| compound | symmetry | case | theory | remark | result |
|---|---|---|---|---|---|
| InSiTe | R-3m | Si vacancy | r²SCAN+rVV10 with HSE06 band edges | further charges may be stable | number of unpaired electrons in the -1 charge state 1; number of unpaired electrons in the -2 charge state 0.00 |
| m-zirconium oxide | - | Ga$_\text{Zr}$–Ca$_\text{Zr}$ complex | r²SCAN | the host may rearrange around Ca_Zr–Ga_Zr(-1) | metastable (−/2−) thermodynamic transition level above the valence band edge 1.10 eV |